WReS4 [No. 187], at 2 GPa by rev-vdW-DF2 => unit-cell parameter a 3.145 Å, lattice parameter c 11.97 Å, theoretical density 8.069 g/cm3, average nearest-neighbour interatomic distance 2.407 Å, shortest W–X distance (X in the first shell) 2.410 Å, first-shell W bond distance (max.) 2.410 Å
LaTiAl2O6 [R32], at 7.5 GPa by PET-OMat-S (machine-learned potential) => V/N 10 Å³ per atom
CoCuGaSb [Pmc21], +2% biaxial strain in the (001) plane by PBEsol => V/N 15 Å³ per atom
MnFe [No. 123], +2.4% uniaxial strain along [001] by MEAM (force field) => energy difference ΔE with respect to the unstrained lattice 1.672 meV/atom, uniaxial stress (+ tensile, − compressive) 1.923 GPa
AgIn [No. 187] by r2SCAN => density of states N(E) averaged over approximately EF ± 0.2 eV 0.276 states/eV per atom, ⟨vF⟩ 11.77 10⁵ m/s
HfTiO4 [P-4m2] by PBEsol (remark: without LO-TO splitting) => maximum zone-center phonon frequency (no LO-TO splitting) 701 1/cm
PbSi2Ge3 [No. 8], on the lattice of SnSi2Ge3 by PBEsol => density of states N(E) averaged over approximately EF ± 0.4 eV 0.095 states/eV per atom
Mg2Cd4S3Te3 [P3m1] by PET-OMat-S (machine-learned potential) => formation energy -0.7 eV/atom